- rutile TiO2, Pd replacing Ti (PdTi), net spin 1 μB at charge -1 and 2 μB at charge -2: HSE06 hybrid DFT (remark: a lower electronic state was found; depends on the cell's size; from an extrapolated curve; such barriers missed their lab check, and real ones can be far lower) classical capture barrier from the configuration-coordinate curves (electron capture at charge -1) 0.01 eV
- β-Si3N4(0001) slab with 6.0 NH2 and 6.0 NH surface sites per nm², reaction N-H* + Al(OiPr)3 → N-Al(OiPr)2* + iPrOH (first ligand exchange), 1.50 nm² cell: transition-state theory on HSE06-D3(BJ)//r²SCAN+rVV10 (remark: r2SCAN+rVV10 missed its lab check on barriers; the products lie above the transition state) log10 of the rate constant of crossing the barrier in s⁻¹ (from the adsorbed state, 100 °C) -1.5, log10 of the rate constant of crossing the barrier in s⁻¹ (from the adsorbed state, 200 °C) 1.6, log10 of the rate constant of crossing the barrier in s⁻¹ (from the adsorbed state, 300 °C) 3.6, log10 of the rate constant of crossing the barrier in s⁻¹ (from the adsorbed state, 400 °C) 5.1
- the gas-phase protolysis NbHF4 + H2 → NbH2F3 + HF: CCSD(T)//ωB97X-D3(BJ) (remark: the same calculation in ωB97M-V missed its lab check on activation energies; the saddle lies below the separated products; its basis overbinds saddles with such heavy atoms, so the barrier is probably too low) activation enthalpy at 298 K (from separated reactants, singlet path) 147.0 kJ/mol
- CoSi2 deposited by thermal ALD on Co/Si-terminated CoSi2(110), Co(iPr-amd)2 then SiH3Cl, doses: 10 Pa for 2 s then 100 Pa for 10 s, with 5 s purges, iPr-amd: N,N'-diisopropylacetamidinate: a mean-field microkinetic model on RPBE//rev-vdW-DF2 (worse than guessing on published processes) (remark: this model missed its lab check; the precursor already loosens a ligand as it lands; the model has no sink for the precursor's carbon, so any that stays limits growth; the precursor may be bound too weakly, as this method favours another spin; saturation is unsure, as dense layers rebuild the surface; no growth of CoSi2; that may be false, as this functional puts deposition too far uphill) net Co growth per cycle (200 °C) 0.00 atoms/nm², net Si growth per cycle (200 °C) 0.00 atoms/nm², net Co growth per cycle (300 °C) 0.00 atoms/nm², net Si growth per cycle (300 °C) 0.00 atoms/nm², net Co growth per cycle (400 °C) 0.00 atoms/nm², net Si growth per cycle (400 °C) 0.00 atoms/nm²
- m-ZrO2, vacancy–Cl complex (VO–ClO), charge 0, spin 1/2, on the O site with 3 Zr at a mean 2.09 Å and the O site with 3 Zr at a mean 2.09 Å, about C1 symmetry, nucleus: O with 4 Zr at 2.14 to 2.27 Å, 3.78 Å from the atom with the most spin: PBEsol on HSE06 geometries isotropic ¹⁷O hyperfine coupling a -0.23 MHz, axial ¹⁷O hyperfine coupling b (A∥ = a + 2b) -2.37 MHz, quadrupole coupling eQVzz/h of ¹⁷O -0.45 MHz, net spin on the atom (in its Voronoi cell) 0.029 electrons
- B-O bond cleavage in BF2-OSi(OH)3 (a borosilicate glass cluster model) by HF with H3O⁺ in aqueous solution, 3 further explicit waters, etchant at 1 mol/L, its parts already together, associative path: ωB97M-V/SMD//B3LYP-D4 (remark: this method missed its lab check; rough, as its top isn't a saddle) log10 of the Eyring rate per bond in s⁻¹ (25 °C, 1 mol/L of preassociated etchant) 1.4
- In-Zn-O in the amorphous phase (In:Zn at. ratio 1:1), O atom (bonded to 2 In and 2 Zn; 2.68 Å from the defect) at interstitial H (charge -1; as H on metal; nearest metals In at 1.9 Å, In at 2.0 Å, In at 2.6 Å, In at 3.2 Å and In at 3.5 Å): r2SCAN meta-GGA (remark: not checked against measurements; a learned potential made the glass; usually not the lowest form at this charge; without the cell's charged background, about 0.2 eV higher per unit of positive charge; with the core hole its sign may differ) initial-state O 1s binding-energy shift (relative to its element's mean in the defect-free film) -0.23 eV, initial-state O 1s binding-energy shift (relative to the same atom without the defect) -0.14 eV
- the reaction Ti(CH3)Cl3* + H* → Ti(CH3)Cl2* + HCl* on Al-terminated γ-TiAl(110) precovered with 8.8 H per nm², 1.37 nm² cell: harmonic transition-state theory on RPBE//rev-vdW-DF2 (remark: only an estimate, as no saddle converged; may be too fast, as any rise to the separated fragments isn't counted) log10 of the forward rate constant in s⁻¹ (200 °C, per site at unit coverages) -6.1, log10 of the forward rate constant in s⁻¹ (300 °C, per site at unit coverages) -2.4, log10 of the forward rate constant in s⁻¹ (400 °C, per site at unit coverages) 0.2
- the reaction COH* → CO* + H* on Mo/Si-terminated tetragonal MoSi2(110): harmonic transition-state theory on optB88-vdW//rev-vdW-DF2 (remark: the same calculation in rev-vdW-DF2 missed its lab check on barriers) log10 of the forward rate constant in s⁻¹ (200 °C) 4.4, log10 of the forward rate constant in s⁻¹ (300 °C) 5.9, log10 of the forward rate constant in s⁻¹ (400 °C) 6.9, log10 of the backward rate constant in s⁻¹ (300 °C, per site at unit coverages) -3.9
- SiO2 on Si(001) (model 3), Si atom (bonded to 1 H at 1.48 Å and 3 Si at 2.32 to 2.33 Å; bonded to the added H; 2.1 Å into the Si from the interface) at a Si vacancy with added 2 H (charge -1; spin moment 1 μB; 3.4 Å into the Si from the interface) in a stack: HSE06 ΔSCF (remark: atoms' shifts narrowly missed their lab check; one small model of the interface; the mean of any spin-split line; the frozen core made Si's shifts 12% too large in test molecules) core-level Si 2p binding-energy shift (relative to the same atom without the defect) -0.41 eV
- Al(dmap) adsorbed on Al-terminated NiAl(100), dmap: 1-dimethylamino-2-propoxide: rev-vdW-DF2 longest C-N bond length within the adsorbate 1.49 Å
- a-In–Ga–Zn–O with cation ratio In:Ga:Zn = 2:1:3, O atom (bonded to 1 Ga and 3 Zn; to 1 In, 1 Ga and 2 Zn without the defect; 1.94 Å from the defect) at an O vacancy with two H 3.6 and 3.9 Å away (charge +2; as one H on metal and a hydroxyl; the missing O was bonded to 1 In and 3 Zn; the metals nearest to the vacant site are Zn at 1.7 Å, Zn at 2.2 Å, Zn at 2.2 Å, In at 2.5 Å and Zn at 3.0 Å): HSE06 on r²SCAN geometries (remark: such values missed their lab check; a learned potential made the glass) quadrupole coupling C_Q of ¹⁷O 2.18 MHz
- Si diffusion along the coincidence interface of Ir(111) with Si-terminated 3C-SiC(111), matched at 4:3 surface cells, rotated by 30°, SiC strained by 1.9% and 1.9%: DFT (PBEsol) (remark: the same calculation in r2SCAN missed its lab check; an idealized interface) energy of the substitutional Si above the most stable state of Si there 0.00 eV, energy of the pair of substitutional Si and a vacancy on Ir sites above the most stable state of Si there 1.40 eV, energy of the Si interstitial or interstitialcy above the most stable state of Si there 2.63 eV
- clean hexagonal La2O3(0001), ordered monolayer of the amine C12H27N (R-NH2 → RNH2*, R = dodecyl), 2.99 molecules per nm², 2 per cell: optB88-vdW on rev-vdW-DF2 geometries (remark: this kind of calculation missed its lab check; such changes were mostly too negative) change in work function on coating (the step in the vacuum level, with no band bending) -1.14 eV
- hydrogenated amorphous silicon, with 10% H (modelled as H12Si108), one Xe atom, at one cell's bottleneck, in a ring of 16 Si atoms, centred 1.33 Å from the nearest atom of the undisturbed glass, closest contact Xe to H 2.43 Å, at the transition state: r²SCAN+rVV10 (remark: a learned potential made the glass) Bader charge of Xe 0.03 e, largest displacement of an atom of the glass 1.23 Å, strain energy of the glass 1.94 eV
- the aqueous cleavage of the Mo-O bond of MoO2(OH)-OMoO2OH (a cluster model of MoO3) by F⁻, 2 further explicit waters, etchant at 1 mol/L, a path on which the metal first binds the new group: r²SCAN-D4/SMD//B3LYP-D4 (remark: this method missed its lab check; includes the metal's uptake of water; the metal may hold too few waters; forms with a further bridge, which can be much lower, were left out) Gibbs energy of the reactant complex relative to the separated reactants (25 °C) -57.9 kJ/mol, Gibbs energy of the first transition state relative to the separated reactants (Mo-F forms and H transfer, 25 °C) -41.3 kJ/mol, Gibbs energy of the intermediate relative to the separated reactants (with the bond whole and a new group other than water on the metal, 25 °C) -74.9 kJ/mol, Gibbs energy of the second transition state relative to the separated reactants (Mo-O breaks and H transfer, 25 °C) -44.4 kJ/mol, Gibbs energy of the product complex relative to the separated reactants (25 °C) -49.8 kJ/mol